r2SCAN meta-GGA run on amorphous indium-zinc oxide (1:5 In:Zn), 12 In atoms, quenched sample no. 3, free of defects (remark: not checked against measurements; a learned potential made the glass) finished: std dev of initial-state ΔBE(In 1s) over atomic sites = 0.31 eV, most negative initial-state In 1s XPS chemical shift from the mean binding energy = -0.54 eV, maximum initial-state In 1s binding-energy shift relative to the mean over these atoms = 0.50 eV